Computed values

According to r²SCAN+rVV10, a sheet of PtS2 (space group Pbca) (2 layers) has a conduction band minimum below the vacuum level of 3.86 eV.
At the PBEsol level, Ir3 Nb1 Y2 (space group P63/mmc) shows a density of electronic states g(E) within roughly 0.4 eV on either side of the Fermi level of 0.682 states/eV per atom.
According to DD-r²SCANH, a Bi dopant on a Be site (Bi(Be)) in zincblende beryllium sulphide (3.7% Bi doping) (remark: doubtful) has a total magnetization of the cell of 0.250 μB and a maximum local spin moment of 0.070 μB.
At the r2SCAN level, a neutral Cu-site vacancy (V(Cu)) in Cu3 Ir1 Mg2 (space group R-3m) (24-atom host supercell) shows a density of electronic states g(E) within roughly 0.4 eV on either side of the Fermi level of 0.426 states/eV per atom.
According to PBEsol, a Pd dopant on a Ru site (Pd(Ru)) in tetragonal perovskite SRO (space group I4/mcm) (1-in-8 replacement) (remark: doubtful) has a substitution energy E_sub of 1.82 eV.
At the TM level, Fr3OI (space group P63/mmc) (remark: doubtful) shows a harmonic mean of the directional hole effective masses of 1.965 m_e.
According to MVS, Cl substituting for S in a sheet of Mg2Ga2S2Se3 (25% Cl) (remark: doubtful: the k-mesh, or the interpolation on it, may be too coarse) has a workfunction of 4.00 eV.
Experiment gives RuO2 (P42/mnm) a work function of 4.9 eV. At the PBEsol level, rutile ruthenium(IV) oxide(100) surface (film 11.2 angstroms in thickness) shows a workfunction of 5.67 eV.
At the PET-MAD-S 1.6 (machine-learned potential) level, MgYPt2 (space group P4/mmm) (remark: doubtful: it relaxed to a cell whose proportions differ from the given one's by over 8%; without LO-TO splitting) shows a highest-frequency Γ mode without LO–TO splitting of 291 1/cm.
According to PBEsol, a (10-11) slab of SiO2 (silicon dioxide) (ca. 14 Å thick, outermost oxygen exchanged for selenium) has a conduction band minimum below the vacuum level of 4.71 eV.
According to PET-OMat-S (machine-learned potential), a Sb dopant on a Sn site (Sb(Sn)) in Pd7 Sn1 (space group Fm-3m) (1-in-4 replacement) has a substitution energy E_sub of 0.20 eV.
According to PBEsol, a Te dopant on a P site (Te(P)) (site 4 of 4) in P4 Ru1 Si4 (space group P1) (1-in-24 replacement) has a substitution energy E_sub of 2.31 eV.
At the r²SCAN+D3(BJ)-ATM level, C3 Ca3 Se1(11-20) surface (space group P-6m2) (film 8.1 angstroms in thickness) shows an E_surf of 0.94 J/m².
According to PBEsol+DMFT, a neutral Au-site vacancy (V(Au)) (site 2 of 3) in Au3 Cr1 (space group I4/mmm) (32-atom host supercell) has a maximum PM-phase persistent d-shell moment of 4.478 μB and a largest equal-time local magnetic moment of any d shell of 4.542 μB.
According to LDA, In1 Sc1 Sr1(100) surface (space group P4/nmm) (film 7.4 angstroms in thickness) has a workfunction of 2.76 eV.
According to r2SCAN, Cu5 Ge2 Mn1 (space group Amm2) (remark: not the ground state) has an average distance from Cu to its 12 nearest neighbors of 2.624 angstrom.
According to HSE12, a Mo dopant on a Ta site (Mo(Ta)) in C1 Rh1 Ta2 (space group R-3m) (1-in-14 replacement) has a density of electronic states g(E) within roughly 0.4 eV on either side of the Fermi level of 0.347 states/eV per atom.
At the PBEsol level, a neutral Hf interstitial in Hf3CrAl3Ge2 (space group P31m) (27-atom cell) shows a density of electronic states g(E) within roughly 0.4 eV on either side of the Fermi level of 0.593 states/eV per atom.
At the PBEsol level, a Mn dopant on an Ag site (Mn(Ag)) (site 2 of 2) in Ag3 P1 Se4 (space group Pmn21) (1-in-12 replacement) shows a total magnetization of the cell of 4.072 μB and a maximum local spin moment of 3.782 μB.
At the PBEsol level, a neutral Mn vacancy (site 1 of 2) in NbMn2 (space group P63/mmc) (36-atom cell) shows a density of electronic states g(E) within roughly 0.4 eV on either side of the Fermi level of 1.394 states/eV per atom.
According to GAM, O4 Ta1 V1(010) surface (space group P21/c) (film 4.7 angstroms in thickness) has an ionization potential (IP) of 5.22 eV.
According to HSE06, a neutral Zn-on-Mg antisite defect (Zn(Mg)) in Ag5 Mg1 Zn2 (space group I4/mcm) (32-atom host supercell) has a density of electronic states g(E) within roughly 0.4 eV on either side of the Fermi level of 0.237 states/eV per atom.
According to SevenNet-0 (machine-learned potential), C2 Hf3 N3 Zr2 (space group R3m) has a bulk elastic modulus of 252 GPa.
At the PBEsol level, Cu2 Mg1 Zn4(0001) surface (space group R-3m) (film 18.5 angstroms in thickness) shows an E_surf of 1.21 J/m².
According to r2SCAN, Br1 Cs1 I2 K2 (space group Cmmm) has an electron band mass of 0.38 m_e.
At the PBEsol level, Cr1 Rh2(10-10) surface (space group P63/mmc) (film 4.6 angstroms in thickness) (remark: doubtful) shows a net magnetization of 0.16 μB/atom.
According to PBEsol, a Sc dopant on a Hf site (Sc(Hf)) in C2 Hf1 Ta3 (space group P-3m1) (1-in-6 replacement) has a density of electronic states g(E) within roughly 0.4 eV on either side of the Fermi level of 0.562 states/eV per atom.
According to PBEsol, Ag1 Li1 O4 S1 (space group I-4) has a static relative permittivity of 5.8.
At the LDA level, Al1 Ca2 Ni4 Si3 (space group P-4m2) shows a density of electronic states g(E) within roughly 0.4 eV on either side of the Fermi level of 0.632 states/eV per atom.
According to HSE06, Ba2 Bi1 Hg2 K2 Sb1 (space group P-4m2) has a ρ of 6.091 g cm⁻³, a mean nearest-neighbor separation of 3.626 angstrom, an average distance from Bi to its 8 nearest neighbors of 3.648 angstrom and an average distance from Sb to its 8 nearest neighbors of 3.621 angstrom.
At the PBEsol level, a (101) slab of PtSi (platinum silicide) (space group I4/mcm) (film 8.0 angstroms in thickness) shows an E_surf of 1.59 J/m².
According to HSE06, a (110) slab of Au1 Bi1 (ca. 10 Å thick, outermost gold exchanged for copper) has a workfunction of 4.22 eV.